DFT results

## SnAgY in P6_3mc, #186
HSE06 + SOC results
intrinsic a-axis conductivity normalised by the relaxation time τ at 300 K: 92 ×10¹⁸ per Ω m s
intrinsic a-axis conductivity normalised by the relaxation time τ at 600 K: 92 ×10¹⁸ per Ω m s
intrinsic a-axis conductivity normalised by the relaxation time τ at 900 K: 93 ×10¹⁸ per Ω m s
σc/τ (undoped, 300 K): 35 ×10¹⁸ per Ω m s
σc/τ (undoped, 600 K): 36 ×10¹⁸ per Ω m s
σc/τ (undoped, 900 K): 38 ×10¹⁸ per Ω m s

## half-Heusler RhZrSb
r²SCAN + SOC results
remark: The undoped crystal's own electrons and holes change the coefficient by 10 μV/K or more up to 10¹⁸ per cm³ at 900 K, and the second set's often at heavier doping and lower temperature too. Those values hang on the gap, and on giving electrons and holes the same relaxation time. HSE06 gives these bands a gap of 1.49 eV
undoped electrical conductivity over relaxation time at 600 K: 7.2e-05 ×10¹⁸ per Ω m s
undoped electrical conductivity over relaxation time at 900 K: 0.0079 ×10¹⁸ per Ω m s

## InBi3Ag4S8 in R-3m, #166
HSE06 + SOC results
undoped electrical conductivity over relaxation time at 300 K: 0.39 ×10¹⁸ per Ω m s
undoped electrical conductivity over relaxation time at 600 K: 2.0 ×10¹⁸ per Ω m s
undoped electrical conductivity over relaxation time at 900 K: 4.5 ×10¹⁸ per Ω m s

## W2Ag2O7 in P-1, #2
r²SCAN + SOC results
relaxation-time-normalized electrical conductivity of the undoped crystal along its most conductive axis at 900 K: 0.00065 ×10¹⁸ per Ω m s
undoped σ/τ along the second-best conducting axis at 900 K: 9.8e-05 ×10¹⁸ per Ω m s
undoped σ/τ along the least conducting axis at 900 K: 5.7e-05 ×10¹⁸ per Ω m s

## ZnCa3ON2 in P4/mmm, #123
r²SCAN + SOC results
remark: The undoped crystal's own electrons and holes change the coefficient by 10 μV/K or more up to 10¹⁹ per cm³ at 900 K, and the second set's often at heavier doping and lower temperature too. Those values hang on the gap, and on giving electrons and holes the same relaxation time. r2SCAN usually makes a gap too narrow. HSE06 gives these bands a gap of 1.47 eV
intrinsic a-axis conductivity normalised by the relaxation time τ at 600 K: 0.0044 ×10¹⁸ per Ω m s
intrinsic a-axis conductivity normalised by the relaxation time τ at 900 K: 0.12 ×10¹⁸ per Ω m s
σc/τ (undoped, 600 K): 0.00070 ×10¹⁸ per Ω m s
σc/τ (undoped, 900 K): 0.014 ×10¹⁸ per Ω m s

## Re2BiO6 in C2/c, #15
HSE06 + SOC results
relaxation-time-normalized electrical conductivity of the undoped crystal along its most conductive axis at 300 K: 140 ×10¹⁸ per Ω m s
relaxation-time-normalized electrical conductivity of the undoped crystal along its most conductive axis at 600 K: 130 ×10¹⁸ per Ω m s
relaxation-time-normalized electrical conductivity of the undoped crystal along its most conductive axis at 900 K: 130 ×10¹⁸ per Ω m s
undoped σ/τ along the second-best conducting axis at 300 K: 130 ×10¹⁸ per Ω m s
undoped σ/τ along the second-best conducting axis at 600 K: 130 ×10¹⁸ per Ω m s
undoped σ/τ along the second-best conducting axis at 900 K: 120 ×10¹⁸ per Ω m s

## Pd2OF2 in I4_1/amd, #141
r²SCAN + SOC results
remark: The undoped crystal's own electrons and holes change the coefficient by 10 μV/K or more up to 10¹⁹ per cm³ at 900 K, and the second set's often at heavier doping and lower temperature too. Those values, of which some even have their sign reversed, hang on the gap, and on giving electrons and holes the same relaxation time. r2SCAN usually makes a gap too narrow. HSE06 gives these bands a gap of 2.87 eV; The holes are so heavy that they may hop rather than move in bands, which the calculation assumes
intrinsic a-axis conductivity normalised by the relaxation time τ at 600 K: 0.00015 ×10¹⁸ per Ω m s
intrinsic a-axis conductivity normalised by the relaxation time τ at 900 K: 0.011 ×10¹⁸ per Ω m s
σc/τ (undoped, 600 K): 0.00040 ×10¹⁸ per Ω m s
σc/τ (undoped, 900 K): 0.028 ×10¹⁸ per Ω m s

## stannite Cu2CdSnS4 in I-42m
r²SCAN + SOC results
remark: The undoped crystal's own electrons and holes change the coefficient by 10 μV/K or more up to 10¹⁸ per cm³ at 300 K, up to 10¹⁹ at 600 K and up to 10²⁰ at 900 K, and the second set's often at heavier doping and lower temperature too. Those values, of which some even have their sign reversed, hang on the gap, and on giving electrons and holes the same relaxation time. r2SCAN usually makes a gap too narrow. HSE06 gives these bands a gap of 1.07 eV
undoped electrical conductivity over relaxation time at 300 K: 0.0087 ×10¹⁸ per Ω m s
undoped electrical conductivity over relaxation time at 600 K: 0.32 ×10¹⁸ per Ω m s
undoped electrical conductivity over relaxation time at 900 K: 1.3 ×10¹⁸ per Ω m s

## AgYBaTeSe2 in Cmcm, #63
r²SCAN + SOC results
undoped electrical conductivity over relaxation time at 600 K: 4.9e-05 ×10¹⁸ per Ω m s
undoped electrical conductivity over relaxation time at 900 K: 0.0040 ×10¹⁸ per Ω m s

## TlK in P6_3/mmc, #194
r²SCAN + SOC results
remark: The undoped crystal's own electrons and holes change the coefficient by 10 μV/K or more up to 10²⁰ per cm³ at 300 K, up to 10²⁰ at 600 K and up to 10²⁰ at 900 K, and the second set's often at heavier doping and lower temperature too. Those values, of which some even have their sign reversed, hang on the overlap, and on giving electrons and holes the same relaxation time. r2SCAN can close a real gap. HSE06 gives these bands no gap
undoped electrical conductivity over relaxation time at 300 K: 3.1 ×10¹⁸ per Ω m s
undoped electrical conductivity over relaxation time at 600 K: 7.9 ×10¹⁸ per Ω m s
undoped electrical conductivity over relaxation time at 900 K: 14 ×10¹⁸ per Ω m s

## OsSbTe in P2_1/c, #14
HSE06 + SOC results
undoped electrical conductivity over relaxation time at 900 K: 0.0024 ×10¹⁸ per Ω m s

## CuBSeS in Cc, #9
r²SCAN + SOC results
relaxation-time-normalized electrical conductivity of the undoped crystal along its most conductive axis at 900 K: 0.00025 ×10¹⁸ per Ω m s
undoped σ/τ along the second-best conducting axis at 900 K: 0.00019 ×10¹⁸ per Ω m s
undoped σ/τ along the least conducting axis at 900 K: 0.00013 ×10¹⁸ per Ω m s

## Ag2ZnSiSe4 in I-4
r²SCAN + SOC results
intrinsic a-axis conductivity normalised by the relaxation time τ at 900 K: 0.0024 ×10¹⁸ per Ω m s
σc/τ (undoped, 900 K): 0.0024 ×10¹⁸ per Ω m s

## HfCuTlSe3 in Cmcm, #63
r²SCAN + SOC results
remark: The undoped crystal's own electrons and holes change the coefficient by 10 μV/K or more up to 10¹⁸ per cm³ at 600 K and up to 10¹⁹ at 900 K, and the second set's often at heavier doping and lower temperature too. Those values hang on the gap, and on giving electrons and holes the same relaxation time. r2SCAN usually makes a gap too narrow. HSE06 gives these bands a gap of 1.19 eV
undoped electrical conductivity over relaxation time at 600 K: 0.014 ×10¹⁸ per Ω m s
undoped electrical conductivity over relaxation time at 900 K: 0.23 ×10¹⁸ per Ω m s

## ZrTe5 in Cm, #8
HSE06 + SOC results
undoped σ/τ along the least conducting axis at 300 K: 0.0012 ×10¹⁸ per Ω m s
undoped σ/τ along the least conducting axis at 600 K: 0.047 ×10¹⁸ per Ω m s
undoped σ/τ along the least conducting axis at 900 K: 0.22 ×10¹⁸ per Ω m s

## In2SnS in I-42d
HSE06 + SOC results
undoped electrical conductivity over relaxation time at 300 K: 0.019 ×10¹⁸ per Ω m s
undoped electrical conductivity over relaxation time at 600 K: 0.46 ×10¹⁸ per Ω m s
undoped electrical conductivity over relaxation time at 900 K: 1.5 ×10¹⁸ per Ω m s